First-principles data

r2SCAN+D3(BJ) gives CdMg3Te4 [Pm] a static ε$_{r}$ of 7.8.
LDA predicts that an isolated sheet of Hf$_{3}$SeS$_{5}$ (remark: doubtful: it includes the strain energy of another functional's geometry) has an enthalpy of mixing from the two-dimensional end members HfS$_{2}$ and HfSe$_{2}$ of the same structure type of -1.903 meV per atom.
PBEsol+D3(BJ) gives the (100) surface of SnSiO4 [P-421m] (6.7 Å film) (remark: doubtful: it includes the strain energy of another functional's geometry) a surface energy γ of 1.47 J/m2.
r²SCAN gives triclinic ordered Sn$_{0.25}$Ge$_{0.75}$S$_{1.5}$Se$_{0.5}$ [P1, No. 1] a static ε$_{r}$ of 8.5.
HSE06@PBE predicts that monoclinic ordered Sn$_{0.5}$Ge$_{0.5}$Se$_{0.25}$Te$_{0.75}$ [Cm, No. 8] has a computed E$_{gap}$ of 0.48 eV.
GGA-PBEsol gives Mn2SeTe [R3m] (remark: not the ground state) an enthalpy of formation of 0.01 eV per atom.
MACE-MPA-0 (machine-learned potential) gives rhombohedral ordered Zn$_{0.5}$Cd$_{0.5}$SnO$_{3}$ [R3, No. 146] an atomic volume of 12.7 Å3/atom.
GGA-PBEsol gives Si [Ia-3] an a-axis length of 6.611 angstrom, a mass density of 2.583 g cm⁻³, a mean distance to the closest neighbouring atom of 2.343 angstrom and an avg. distance from Si to its 4 NNs of 2.367 angstrom. As measured, it has a = 6.64 Å (BC8, phase formed at high pressure) and a density of 2.559 g/cm³ (Si-III (gamma), cubic, metastable, after pressure release).